Task: estimate the r2SCAN+rVV10 result for a surface O atom (bonded to Si, and to Si of the adsorbate; 0.8 Å below the adsorbate-free surface's top heavy atom) beside reacted Si2H6 (split into H5Si2 (on O) and H (on Si)) on dried a-SiO$_{2}$ slab with a free OH coverage of 1.4 nm⁻² and strained Si exposed at the surface (surface coverage 0.69 nm⁻²) (remark: one small patch, and a learned potential made the glass; the surface is metastable, as it has a lower form; other products may be lower).
Answer: O–Si bond length 1.61 Å and O(surface)-Si(adsorbate) bond distance 1.65 Å